| Crystal | Space group | Case | experiment | Method | Remark | Result |
|---|---|---|---|---|---|---|
| Hg2Zn3S2Te3 | No. 160 | +4.5% shear strain between [1-100] and [11-20] | - | PET-OMAD-S (machine-learned potential) | without LO-TO splitting | maximum zone-center phonon frequency (no LO-TO splitting) 306 cm⁻¹ |
| CdMgS2 | No. 160 | - | - | DD-r2SCANH | - | calculated smallest valence-to-conduction band gap at the same k-point 3.585 eV |
| L12 MnPt3 | Pm-3m | +0.8% biaxial strain in the (110) plane | - | PBEsol+DMFT | - | calculated VBM–CBM gap 0.00 eV |
| InGaB2N4 | No. 121 | -1.6% uniaxial strain along [001] | - | PBEsol | - | cell volume per atom 9.1 Å3/atom |
| PbSnSSe | No. 160 | - | - | r²SCAN | - | calculated VBM–CBM gap 0.29 eV |
| TaAsO5 | No. 85 | - | - | SevenNet-0 (machine-learned potential) | - | cell volume per atom 13.0 Å3/atom |
| Ti4Se7S | Cm | - | - | rVV10 | - | electronic density of states near the Fermi level (within about 0.4 eV) 0.386 states/eV per atom |
| Mg3Y2Lu | P4/mmm | - | - | r²SCAN | - | lowest zone-centre optic mode frequency (negative when imaginary) 77.14 cm⁻¹ |
| K2AlInO4 | No. 10 | - | - | SevenNet-0 (machine-learned potential) | - | cell volume per atom 13.3 Å3/atom |
| Eu2Au4ZnGaIn2 | No. 21 | - | - | MACE-MPA-0 (machine-learned potential) | - | lowest zone-centre optic mode frequency (negative when imaginary) 33.84 cm⁻¹ |
| La2Al3Si | No. 25 | - | - | PBEsol | - | cell volume per atom 23.5 Å3/atom |
| K2CdHgSb2 | No. 187 | - | - | PET-MAD-S 1.6 (machine-learned potential) | - | lowest zone-centre optic mode frequency (negative when imaginary) 31.10 cm⁻¹ |
| AlPS3Se | No. 1 | - | - | r²SCAN | without LO-TO splitting | maximum zone-center phonon frequency (no LO-TO splitting) 539 cm⁻¹ |
| Ba2RuAgC | No. 123 | - | - | r²SCAN | doubtful | electronic density of states near the Fermi level (within about 0.2 eV) 0.555 states/eV per atom |
| Zn4Te3O | P-43m | - | - | SevenNet-0 (machine-learned potential) | - | cell volume per atom 24.8 Å3/atom |
| CaInSI | No. 160 | - | - | r2SCAN+rVV10 | - | highest Γ-point phonon frequency of the simulation cell 245.5 cm⁻¹ |
| aluminum nitride | No. 225 | -3% biaxial strain in the (110) plane, other dimensions held | unstrained AlN (P63mc): electronic permittivity = 4.6, refractive index = 2.15 (infrared) | PBEsol | - | lowest zone-centre optic mode frequency (negative when imaginary) 514.5 cm⁻¹; average high-frequency dielectric constant 4.980; isotropically averaged refractive index n(λ → ∞) 2.232 |
| Pb2ClF5 | I4mm | - | - | r²SCAN | - | cell volume per atom 24.4 Å3/atom |
| HfMoZrCN2 | Cmcm | at 8 GPa | - | TM | - | electronic density of states near the Fermi level (within about 0.4 eV) 0.524 states/eV per atom |
| InAl3P2As2 | No. 115 | - | - | DD-RSH-CAM | - | calculated VBM–CBM gap 2.04 eV |
| SrSbAs | Cmcm | - | - | MS-B86bl | doubtful | electronic density of states near the Fermi level (within about 0.2 eV) 0.275 states/eV per atom |
| LuMoO4I | C2/m | - | - | BEEF-vdW | - | calculated VBM–CBM gap 0.71 eV |
| BaCa3Zn4Ge4 | No. 12 | - | - | PBEsol | - | lowest zone-centre optic mode frequency (negative when imaginary) 52.58 cm⁻¹ |
| InGa2N3 | Imm2 | - | - | GFN1-xTB (tight binding) | - | cell volume per atom 14.1 Å3/atom |